We ran ωB97X-D3(BJ) on gaseous Ru(Me-amd)2(CO) (name: carbonylbis(N,N'-dimethylacetamidinato)ruthenium) and found that its max. bond angle N-Ru-N is 166 °.